compound  symmetry  case  theory  remark  result  expt.
HfSi₇C₈  Pm, No. 6  -  PET-OMAD-S (machine-learned potential)  -  ΔEf -0.15 eV/atom  -
ordered CuIn₀.₅Al₀.₅O₂  P3̄m1, No. 164  -  RPBE  -  ΔEf -1.35 eV/atom  -
cubic PbTiO₃  -  under an applied pressure of 8 GPa  DFT (PBE)  without LO-TO splitting  highest phonon wavenumber at q = 0 (without LO–TO splitting) 505 cm⁻¹  PbTiO3 (tetragonal, P4mm) at ambient pressure: highest zone-centre phonon = 794 cm⁻¹ (single crystal, A1(LO3) mode, Raman)
RbWN₂F  P4/mmm, No. 123  -  DFT (r2SCAN)  -  near-Fermi-level density of states (DOS, window half-width ≈ 0.2 eV) 0.317 states/eV per atom  -